Calculated properties

When CuAl2SiBS7 (No. 144) is calculated with DFT-r2SCAN, the formation energy is -0.75 eV/atom.